DFT-r2SCAN gives neutral interstitial H in orthorhombic CrIr2Rh (Amm2) (32-site supercell) an average DOS within approximately ±0.4 eV of the Fermi level of 0.870 states/eV per atom, a near-E_F spin polarization of 32.21 %, a net spin magnetisation per cell of 9.142 Bohr magnetons and a maximum site-projected spin moment of 2.301 Bohr magnetons.
HISS gives tetragonal Hf3Fe2Ni (P4/mmm) an average DOS within approximately ±0.4 eV of the Fermi level of 0.441 states/eV per atom.
r2SCAN+SOC gives substitutional Sn on the Al site (5-fold site) in orthorhombic Ba2In5Al3 (C222) (1 out of 9) an average DOS within approximately ±0.4 eV of the Fermi level of 0.279 states/eV per atom.
DFT-HSE06 predicts that substitutional Br on the S site in monoclinic TaNb4Se2S2 (C2/m) (1 out of 6) has an average DOS within approximately ±0.4 eV of the Fermi level of 0.393 states/eV per atom.